When the (0 0 1) surface of eta-AuSn4 (space group Ccce) (6.4 Å thick film) is calculated with PBE, the work function is 4.10 eV.